silicon, substitutional Ni (Ni(Si)), charge +1, spin 1/2, about C3v symmetry, nucleus: Si with 1 Ni at 2.29 Å and 3 Si at 2.35 to 2.39 Å, 2.29 Å from the atom with the most spin, mean of 3 alike; HSE06 (remark: sensitive to the k-mesh); net spin on the atom (in its Voronoi cell) 0.029 electrons; net s spin on the atom (in its PAW sphere) 0.001 electrons; net p spin on the atom (in its PAW sphere) 0.005 electrons; net d spin on the atom (in its PAW sphere) 0.003 electrons
quartz (silica) (P3221, No. 154), C-vacancy pair (C(Si)–v(O)), charge -1, spin 1/2, about C1 symmetry, nucleus: Si with 4 O at 1.60 to 1.64 Å, 2.78 Å from the atom with the most spin; HSE06; net spin on the atom (in its Voronoi cell) 0.015 electrons; net s spin on the atom (in its PAW sphere) 0.006 electrons; net p spin on the atom (in its PAW sphere) 0.008 electrons; net d spin on the atom (in its PAW sphere) 0.002 electrons
Si2N2O (Cmc21), F on O's site next to a vacancy of Si, charge -2, spin 1/2, about C1 symmetry, nucleus: Si with 1 O at 1.63 Å and 3 N at 1.68 to 1.76 Å, 1.68 Å from the atom with the most spin, mean of 2 alike; r2SCAN on HSE06 geometries; net spin on the atom (in its Voronoi cell) 0.003 electrons
baddeleyite-type hafnium oxide, Hf vacancy defect (v(Hf)), charge -1, spin 1/2, about C1 symmetry, nucleus: Hf with 7 O at 2.04 to 2.36 Å, 3.3 Å from the atom with the most spin; r2SCAN on HSE06 geometries (remark: the state is in doubt); net spin on the atom (in its Voronoi cell) -0.001 electrons
4H-SiC (P63mc), F on C's site, 4H polytype, charge 0, spin 1/2, on the quasi-cubic site of C, about Cs symmetry, nucleus: Si with 4 C at 1.87 to 1.89 Å, 3.33 Å from the atom with the most spin; r2SCAN on HSE06 geometries; net spin on the atom (in its Voronoi cell) 0.020 electrons
gallium phosphide, gallium–phosphorus divacancy (v(Ga)–v(P)), charge +1, spin 1/2, about Cs symmetry, nucleus: Ga with 4 P at 2.35 to 2.38 Å, 2.35 Å from the atom with the most spin; DD-PBE0 on HSE06 geometries; net spin on the atom (in its Voronoi cell) 0.006 electrons
β-Si3N4 (P63/m), Al on Si's site, charge 0, spin 1/2, about Cs symmetry, nucleus: Si with 4 N at 1.69 to 1.76 Å, 3.45 Å from the atom with the most spin, mean of 2 alike; DD-PBE0 on HSE06 geometries; net spin on the atom (in its Voronoi cell) 0.000 electrons